Calculated properties

## gas-phase reaction W((CH3)3CN)2(N(CH3)2)2 → WH((CH3)3CN)2(N(CH3)2) + CH3NCH2
ωB97M(2)//PBE0-D3(BJ) results
remark: the same calculation in ωB97M-V missed its lab check on main-group barriers
activation enthalpy ΔH‡ at 298 K, one step: 205.8 kJ mol⁻¹

## gas-phase reaction SiMe3(NEt2) → SiHMe3 + EtN=CHMe
ωB97M(2)//PBE0-D3(BJ) results
remark: not checked against measurements
ΔH‡_298K for a single step: 336.4 kJ mol⁻¹

## gas-phase reaction Rh(MeCp)(cod) + H2 → RhH(cod) + MeCpH, cod: 1,5-cyclooctadiene
ωB97M-V//PBE0-D3(BJ) results
remark: not checked against measurements; the saddle lies below the separated products; oxidative addition wasn't searched
apparent enthalpy barrier of the single step at 298 K, relative to infinitely separated reactants: 162.4 kJ mol⁻¹
ΔG‡ (298 K, 1 bar), one step, relative to separated reactants: 196 kJ mol⁻¹
ΔG‡ (500 K, 1 bar), one step, relative to separated reactants: 221 kJ mol⁻¹
ΔG‡ (700 K, 1 bar), one step, relative to separated reactants: 246 kJ mol⁻¹

## gas-phase reaction Nb(NtBu)(NEt2)3 + H2O → Nb(NtBu)(NEt2)2(OH) + HNEt2
r2SCAN-D4//PBE0-D3(BJ) results
remark: not checked against measurements; the reactants first form a complex; the barrier from the reactants' complex may be much higher
apparent enthalpy barrier of the single step at 298 K, relative to infinitely separated reactants: -17.2 kJ mol⁻¹

## protonolysis channel of the gas-phase MoCl₄ + (CH₃)₃CNH₂ reaction leading to Mo((CH₃)₃CNH)Cl₃ + HCl
ωB97M-V//ωB97X-D3(BJ) results
remark: this method missed its lab check on activation energies
enthalpic barrier at 298 K from infinitely separated reactants along the triplet reaction path: 29.3 kJ mol⁻¹

## gas-phase silylation MoCp(CO)2(NO) + SiH4 → Mo(SiH3)(CO)2(NO) + CpH
ωB97M-V//ωB97X-D3(BJ) results
remark: not checked against measurements; the saddle lies below the separated products
Δ‡H at 298 K (singlet PES, referenced to separated reactants): 229.7 kJ mol⁻¹

## gas-phase reaction AlMe2(OiPr) → AlMe2(OH) + propene
CCSD(T)//PBE0-D3(BJ) results
remark: not checked against measurements
ΔH‡_298K for a single step: 267.5 kJ mol⁻¹

## gas-phase reaction Mo(MeCp)(CO)(NO) + B(OH)(OSiH3)2 → MoH(OB(OSiH3)2)(MeCp)(CO)(NO), second reactant: a molecular model of boron's hydroxyl; surface modeled: silica
PBE0-D3(BJ)//ωB97X-D3(BJ) results
remark: not checked against measurements
Δ‡H at 298 K (singlet PES, referenced to separated reactants): -19.3 kJ mol⁻¹

## gas-phase reaction PH2(NEt2) → PH2(NHEt) + C2H4
ωB97M(2)//PBE0-D3(BJ) results
remark: not checked against measurements
ΔH‡_298K for a single step: 285.5 kJ mol⁻¹

## gas-phase reaction SiMe2Cl2 + NH3 → SiMeCl2(NH2) + CH4
r2SCAN-D4//PBE0-D3(BJ) results
remark: not checked against measurements; the barrier from the reactants' complex may be much higher
apparent enthalpy barrier of the single step at 298 K, relative to infinitely separated reactants: 185.8 kJ mol⁻¹

## gas-phase reaction MoHCl4 → MoCl3 + HCl
CCSD(T)//PBE0-D3(BJ) results
remark: not checked against measurements; the program warned about an electronic state; the products need a change of spin
ΔH‡_298K for a single step: 110.3 kJ mol⁻¹

## gas-phase reaction Si(NMe2)3(NEt2) → SiH(NMe2)3 + EtN=CHMe
PBE0-D3(BJ) results
remark: not checked against measurements
ΔH‡_298K for a single step: 299.4 kJ mol⁻¹
single-step entropy of the transition state relative to the reactants at 298 K and 1 bar: -16 J/(mol K)

## gas-phase reaction Ir(allyl)(cod) + NH3 → Ir(NH2)(cod) + propene, cod: 1,5-cyclooctadiene
PBE0-D3(BJ) results
remark: not checked against measurements; the saddle lies below the separated products; the barrier from the reactants' complex may be much higher
apparent enthalpy barrier of the single step at 298 K, relative to infinitely separated reactants: 45.4 kJ mol⁻¹
activation entropy ΔS‡ at 298 K and 1 bar, elementary step, referenced to the isolated reactants: -158 J/(mol K)

## gas-phase reaction InH2(SiMe3) → InH + SiHMe3
ωB97M-V//PBE0-D3(BJ) results
remark: not checked against measurements
ΔH‡_298K for a single step: 126.7 kJ mol⁻¹
Gibbs activation energy of the one-step reaction at 298 K and 1 bar: 134 kJ mol⁻¹
Gibbs activation energy of the one-step reaction at 500 K and 1 bar: 139 kJ mol⁻¹
Gibbs activation energy of the one-step reaction at 700 K and 1 bar: 145 kJ mol⁻¹

## gas-phase reaction Al(CH3CH(CH3)O)(CH3)2 + SiH(OSiH3)3 → Al(Si(OSiH3)3)(CH3CH(CH3)O)(CH3) + CH4, second reactant: a molecular model of a hydride; surface modeled: silica
r2SCAN-D4//ωB97X-D3(BJ) results
remark: not checked against measurements; another of the model's groups binds in the highest saddle, which may lie too low
Δ‡H at 298 K (singlet PES, referenced to separated reactants): 117.2 kJ mol⁻¹

## gas-phase reaction GaCl2(NEt2) → GaHCl2 + EtN=CHMe
r2SCAN-D4//PBE0-D3(BJ) results
remark: not checked against measurements
ΔH‡_298K for a single step: 144.6 kJ mol⁻¹

## gas-phase reaction BiH2(OSiMe3) → BiH + SiMe3(OH)
CCSD(T)//PBE0-D3(BJ) results
remark: not checked against measurements; the products need a change of spin
ΔH‡_298K for a single step: 154.2 kJ mol⁻¹

## protonolysis channel of the gas-phase TiF₄ + CH₃CH(CH₃)OH reaction leading to Ti(CH₃CH(CH₃)O)F₃ + HF
CCSD(T)//ωB97X-D3(BJ) results
remark: the same calculation in ωB97M-V missed its lab check on activation energies; the saddle lies below the separated products; its basis overbinds saddles with such heavy atoms, so the barrier is probably too low
Δ‡H at 298 K (singlet PES, referenced to separated reactants): 3.7 kJ mol⁻¹

## the gas-phase protolysis NbF5 + H2O2 → Nb(OOH)F4 + HF
ωB97M-V//ωB97X-D3(BJ) results
remark: this method missed its lab check on activation energies
Δ‡H at 298 K (singlet PES, referenced to separated reactants): 18.4 kJ mol⁻¹

## reaction GeCl₄(g) + SiHCl₃(g) → GeCl₃SiCl₃(g) + HCl(g)
ωB97M-V//ωB97X-D3(BJ) results
remark: not checked against measurements
Δ‡H at 298 K (singlet PES, referenced to separated reactants): 271.1 kJ mol⁻¹

## gas-phase reaction MoOCl4 + C6H5OH → MoO(OC6H5)Cl3 + HCl, second reactant: a molecular model of a phenolic hydroxyl; surface modeled: an oxidised carbon mask, or a resist
r2SCAN-D4//ωB97X-D3(BJ) results
remark: not checked against measurements
Δ‡H at 298 K (singlet PES, referenced to separated reactants): -3.3 kJ mol⁻¹

## gas-phase reaction Pt(MeCp)Me3 + NH3 → PtMe3(NH2) + MeCpH
PBE0-D3(BJ) results
remark: not checked against measurements; the saddle lies below the separated products; the barrier from the reactants' complex may be much higher
apparent enthalpy barrier of the single step at 298 K, relative to infinitely separated reactants: 107.5 kJ mol⁻¹
activation entropy ΔS‡ at 298 K and 1 bar, elementary step, referenced to the isolated reactants: -164 J/(mol K)

## gas-phase reaction HfCp(NMe2)3 → HfCpH(NMe2)2 + MeN=CH2
ωB97M-V//PBE0-D3(BJ) results
remark: not checked against measurements
ΔH‡_298K for a single step: 184.9 kJ mol⁻¹
Gibbs activation energy of the one-step reaction at 298 K and 1 bar: 192 kJ mol⁻¹
Gibbs activation energy of the one-step reaction at 500 K and 1 bar: 195 kJ mol⁻¹
Gibbs activation energy of the one-step reaction at 700 K and 1 bar: 198 kJ mol⁻¹

## gas-phase reaction SiHMe3 + NH3 → SiMe3(NH2) + H2
CCSD(T)//PBE0-D3(BJ) results
remark: not checked against measurements; the barrier from the reactants' complex may be much higher
apparent enthalpy barrier of the single step at 298 K, relative to infinitely separated reactants: 181.9 kJ mol⁻¹

## gas-phase reaction MoH2Cp2 → MoCp2 + H2
ωB97M-V results
remark: this method missed its lab check on main-group barriers; spin-contaminated; a bond opens before this saddle, over an unknown barrier; the products need a change of spin
activation enthalpy ΔH‡ at 298 K, one step: 145.9 kJ mol⁻¹
entropy change on activation at 298 K and 1 bar, one step: 35 J/(mol K)

## gas-phase reaction Zn(iPr)Cl → ZnHCl + propene
r2SCAN-D4//PBE0-D3(BJ) results
remark: not checked against measurements
ΔH‡_298K for a single step: 203.8 kJ mol⁻¹

## gas-phase reaction InH2(iPr) → InH3 + propene
ωB97M-V//PBE0-D3(BJ) results
remark: not checked against measurements
ΔH‡_298K for a single step: 144.7 kJ mol⁻¹
Gibbs activation energy of the one-step reaction at 298 K and 1 bar: 149 kJ mol⁻¹
Gibbs activation energy of the one-step reaction at 500 K and 1 bar: 150 kJ mol⁻¹
Gibbs activation energy of the one-step reaction at 700 K and 1 bar: 152 kJ mol⁻¹

## gas-phase reaction RuF3 + H2 → RuHF2 + HF
r2SCAN-D4//PBE0-D3(BJ) results
remark: not checked against measurements; oxidative addition wasn't searched
apparent enthalpy barrier of the single step at 298 K, relative to infinitely separated reactants: 35.2 kJ mol⁻¹

## gas-phase reaction CH3CHCCCH2 → CH3CCCCH + H2
optB88-vdW//PBE0-D3(BJ) results
remark: the same calculation in ωB97M-V missed its lab check on main-group barriers
activation enthalpy ΔH‡ at 298 K, one step: 310.1 kJ mol⁻¹

## gas-phase reaction InH2Br → InH + HBr
r2SCAN-D4//PBE0-D3(BJ) results
remark: not checked against measurements
ΔH‡_298K for a single step: 156.2 kJ mol⁻¹

## metathesis reaction SiHCl₃ + TiCl₄ → SiCl₄ + TiHCl₃ in the gas phase
ωB97M-V//ωB97X-D3(BJ) results
remark: not checked against measurements
Δ‡H at 298 K (singlet PES, referenced to separated reactants): 125.9 kJ mol⁻¹

## metathesis reaction ScCl₃ + SiH₂I₂ → ScCl₂I + SiH₂ClI in the gas phase
PBE0-D3(BJ)//ωB97X-D3(BJ) results
remark: not checked against measurements
Δ‡H at 298 K (singlet PES, referenced to separated reactants): 2.8 kJ mol⁻¹